DFT results

According to GGA-PBEsol, Na₂HI (#123) (remark: doubtful: the cell and its end members may not have kept one structure) has a NaI–NaH mixing energy (Fm3̄m endmembers as reference) of 194.6 meV/atom. At the DFT-LDA level, Na4H3I (Pm-3m) (remark: doubtful: the cell and its end members may not have kept one structure) shows a NaI–NaH mixing energy (Fm3̄m endmembers as reference) of 235.5 meV/atom.